Formula & System & Theory & Remark & R(Ga-N) in the transition-state geometry, new bond [Å] & R(C-Al) in the transition-state geometry, new bond [Å] & TS bond length of the Ga–C bond that is cleaved [Å] & Lower bound on the imaginary frequency of the transition state [cm-1] \\
\hline
clean AlN(10-10) & reaction Ga(CH3)3(g) → Ga(CH3)2* + CH3* (dissociative adsorption; Ga(CH3)2 goes to the N atom and CH3 to the Al atom) at two top atoms that face each other across a trough (bare Al and bare N), 1.23 nm² cell & r2SCAN+rVV10 & the saddle covers only a later part of the step; the saddle may be that of another motion & 1.92 & 2.01 & 2.78 & 56 \\